| Compound | Symmetry | System | Functional | Remark | Result |
|---|---|---|---|---|---|
| Ca$_2$AgO$_6$I | #146 | uniaxial strain ∥ [1-100]: +4.5% | r²SCAN | doubtful: this method may have relaxed the cell to another structure than the given one | calculated smallest valence-to-conduction band gap at the same k-point 1.705 eV |
| barium rhodium boride BaRh$_2$B$_2$ | #139 | - | AM05 | - | DOS near E$_F$ (about ±0.2 eV) 0.253 states/eV per atom |
| ordered ZnS$_{0.75}$Se$_{0.25}$ | #31 | - | Stillinger-Weber (force field) | - | volume 20.8 Å³/atom |
| intermetallic Ru$_5$Cu | #187 | - | r²SCAN | - | density ρ 11.82 g/cm^3; avg. NN distance r$_{NN}$ 2.610 Å; unit-cell parameter a 2.691 Å; c 12.74 Å; mean distance d$_{avg}$ of the 12 nearest atoms from the Cu site 2.670 Å |